Computed values

formula	case	method	remark	O 1s binding energy shift in the initial-state approximation, relative to the O mean in the pristine film [eV]	initial-state O 1s core-level binding energy shift relative to the same atom in the defect-free structure [eV]
amorphous InGaZnO4	O atom (bonded to 2 In and 2 Ga; 3.96 Å from the defect) at interstitial H (charge +1; as a hydroxyl; nearest metals Ga at 2.4 Å, In at 2.5 Å, In at 2.7 Å, In at 2.9 Å and In at 3.0 Å)	r²SCAN	not checked against measurements; a learned potential made the glass; without the cell's charged background, about 0.2 eV higher per unit of positive charge; with the core hole its sign may differ	0.18	0.03